Computed values

| compound | space group | system | functional | remark | result |
|---|---|---|---|---|---|
| GaMe3 adsorbed on bare monoclinic ZrO2(001) | - | coverage 0.93 per nm², intact | r2SCAN+rVV10 | the surface is metastable, as it has a lower form | Bader net charge on the adsorbed molecule or its fragments 0.01 e; vacuum-level change caused by the adsorbate -0.23 eV |
| zircon-type hafnium silicate | - | Mn_{Hf} center, net spin 5 μB at charge +2 and 4 μB at charge +1 | r²SCAN | the spin is unsure; one charge would lose its carrier to a band; such energies were too low in their lab check | vertical emission energy for radiative capture of an electron by the defect in charge state +2 5.29 eV; vertical photoionization energy for hole emission from charge state +2 0.70 eV |
| amorphous In-Ga oxide (In:Ga = 1:1) | - | Ga atom (bonded to 4 O; 1.75 Å from the defect) at an O vacancy (charge +2; the missing O was bonded to 1 In and 2 Ga; nearest metals Ga at 1.7 Å, Ga at 1.8 Å, In at 2.1 Å, Ga at 2.9 Å and Ga at 3.2 Å) | r²SCAN | not checked against measurements; a learned potential made the glass; includes a lasting rearrangement of the glass; without the cell's charged background, about 0.2 eV higher per unit of positive charge; with the core hole its sign may differ | Ga 1s BE shift (initial state only) vs. mean Ga BE of the defect-free film 0.06 eV; change in the atom's initial-state Ga 1s binding energy on introducing the defect 0.04 eV |
| zircon (ZrSiO4) | - | P_{Si} center, net spin 1 μB at charge 0 and 0 μB at charge -1, in a metastable form at charge 0 | HSE | one charge is never the lowest (negative U); it has rearranged away from the named sites; such energies were too low in their lab check | vertical photoionization energy for electron emission from charge state -1 4.71 eV; vertical PL energy, valence band hole captured by the defect at q = -1 1.75 eV |
| SiH2CH3 adsorbed on Si-terminated NiSi2(111) precovered with 15.6 Ni per nm² | - | 1.15 nm² cell | rev-vdW-DF2 | - | shortest Si–Ni bond length between adsorbate and surface 2.32 Å; shortest H–Ni bond length between adsorbate and surface 1.65 Å; d_max(C-H) within the adsorbate 1.14 Å; C-Si bond length of the adsorbed species 1.90 Å; d_max(Si-H) within the adsorbate 1.65 Å |
| Ti2AlN | P6_3/mmc, no. 194 | O bound to the Al vacancy, O next to 3 Ti, including the vacancy's formation, O taken from H2O with release of H2, removed Al referred to the pure element | PBEsol on rescaled r2SCAN geometries | not checked against measurements | E_sol (no ZPE) 1.55 eV; dissolution energy with r2SCAN zero-point correction 1.33 eV |
| amorphous In-Zn-O with In:Zn = 1:2 | - | H atom (of a hydroxyl; nearest O at 0.987 and 1.78 Å; its O has Zn at 2.00 Å (which has 5 O), In at 2.15 Å (5 O)) at an O vacancy holding two H (charge +2; as one H on metal and a hydroxyl; the missing O was bonded to 2 In and 1 Zn; nearest metals Zn at 1.9 Å, In at 2.0 Å, In at 2.0 Å, In at 3.2 Å and Zn at 3.9 Å) | LAK on r2SCAN geometries | such values missed their lab check, which had only other elements; a learned potential made the glass | C_Q (e²qQ/h) of ²H 0.226 MHz; electric field gradient asymmetry parameter 0.01 |
| hydroxylated wz-ZnO(0001) (5.6 μ-OH nm⁻²) | - | C atom (in C3H9O3Sn; bonded to 3 H and O; one of 3 alike) of the adsorbed product of the step O-H* + Sn(OMe)4 → O-Sn(OMe)3* + MeOH, coverage 0.92 per nm² | HSE06 ΔSCF on r2SCAN+rVV10 geometries | its lab check passed, but had no case like this; the slab has an unscreened polarization field; the slab's own field lowers the top's lines by roughly 0.2 eV against the substrate's; the product may have lower forms | binding energy Eb of the carbon 1s level with respect to the vacuum level of the surface without adsorbates (calibrated to one measured line) 289.56 eV |
| aqueous [Pd(C2H3O2)(OH)(H2O)2] complex | - | square planar, singlet, ligand bound by 1 carboxyl O; ligand, in any protonation state: acetate | B3LYP-D4/C-PCM with no outer waters | - | maximum harmonic frequency ω_max 3792 cm^-1 |
| amorphous mixed oxide of indium, gallium and zinc in the atomic proportions 1:4:1 | - | Ga atom (bonded to 6 O; 3.63 Å from the defect) at interstitial H (charge +1; as a hydroxyl; nearest metals Ga at 2.3 Å, Zn at 2.4 Å, Zn at 2.4 Å, Ga at 2.7 Å and Ga at 3.0 Å) | r²SCAN | such values missed their lab check; a learned potential made the glass | gallium-71 quadrupolar coupling C_Q 8.2 MHz; electric field gradient asymmetry parameter 0.83 |
| direct conversion of solid BiBr3 into BiBr3 vapor | - | layered structure, space group C2/m, 2 formula units per primitive cell | r2SCAN+rVV10//rev-vdW-DF2 | the same calculation in rev-vdW-DF2 missed its lab check on differences between like compounds | sublimation energy excluding zero-point and thermal contributions 136.1 kJ/mol; enthalpy of sublimation at 298 K 131.3 kJ/mol |
| amorphous Si3N4 with 4.3 F and 4.3 NH per nm² | - | etch step (*N)2(*NH)SiF + H2O(g) → (*N)2SiF(OH)···*NH2 (H2O adding across the Si-N back bond (to *NH)), at the Si that starts bonded to F at 1.59, N at 1.69, N at 1.80 and N at 1.84 Å, 1.16 nm² cell | RPBE//r2SCAN+rVV10 | not checked against measurements; one patch of a glass that a learned potential made; one site of one small amorphous model; the surface is metastable, as it has a lower form | E_ads = E(surface + reactant) − E(surface) − E(reactant) -0.19 eV |